[RPBE ΔSCF on r2SCAN+rVV10 geometries] Pt(111)-(2×2)-O (θ = 1/4, fcc sites), surface Pt atom (bonded to O and 9 Pt, and to C of the adsorbate; 0.9 Å below the adsorbate-free surface's top heavy atom) beside the adsorbed product of the step Ru(dmbd)(CO)3 → C9H9O3Ru* + H* (Ru(dmbd)(CO)3 dissociates at a C-H bond of one of the diene's methyls; dmbd = 2,3-dimethylbutadiene), θ = 0.94 nm⁻² (remark: its lab check passed, but had no case like this; the program warned about the relaxation's electronic state; the product may have lower forms): Pt 4f7/2 core-level binding energy relative to E_F (calibrated against one experimental peak) = 71.75 eV, ΔE_B(Pt 4f7/2) relative to the substrate line = 0.69 eV